CoCu$_2$Sr$_2$O$_2$Se$_2$ (I4/mmm); r²SCAN; rms displacement at 298 K (O, c): 0.128 Å; rms displacement at 298 K (O, perpendicular to c): 0.078 Å; rms displacement at 298 K (Se, c): 0.108 Å; rms displacement at 298 K (Se, perpendicular to c): 0.099 Å
γ-indium sesquiselenide (P6$_1$); r²SCAN with spin–orbit coupling; undoped conductivity over relaxation time (a, 900 K): 0.00076 ×10¹⁸ per Ω m s
Mg$_2$Ba$_2$As$_2$O (C2/m); r²SCAN with spin–orbit coupling; undoped Seebeck coefficient (900 K): -519 μV/K
Zr$_2$PdAgF$_{11}$ (C2/m); r²SCAN and HSE06 (remark: has imaginary modes); highest polar longitudinal frequency: 671 cm-1